Calculated properties

boron nitride in #216, substitutional Ti on the B site (TiB), charge -1, spin 1, about Td symmetry, nucleus: B with 4 N at 1.56 to 1.57 Å, 4.42 Å from the atom with the most spin, mean of 24 alike; HSE (remark: in a test radical the isotropic part was over 25% off the all-electron value); isotropic ¹¹B hyperfine coupling a: 0.24 MHz; axial ¹¹B hyperfine coupling b (A∥ = a + 2b): 0.27 MHz